[ωB97M-V/SMD//B3LYP-D4] the first intermediate in the aqueous cleavage of the B-N bond of B(OH)2-NHB(NH2)2 (a cluster model of boron nitride) by F⁻, 3 further explicit waters, etchant at 1 mol/L, associative path; at this point: adduct: Wiberg index of the scissile B–N bond to the leaving group = 0.78, IAO charge on the central B atom = 0.90 e, IAO charge on the leaving N = -0.88 e, Wiberg bond order of the new B–F bond = 0.65
[transition-state theory on r2SCAN+rVV10] bare Co(0001), reaction MoCl5 → MoCl4* + Cl* at a full inhibitor layer of bis(dimethylamino)dimethylsilane (bound by SiMe2(NMe2)2 → SiC6H17N2* + ½ H2; 0.7 per nm²), 1.47 nm² cell, gas at 10 Pa (remark: not checked against measurements; other bonds change too; with estimated vibrations): log10 of the prefactor of the reaction from the adsorbed state in s⁻¹ at 400 °C = 13.2, log10(k/s⁻¹) from the adsorbed state at 400 °C = 12.7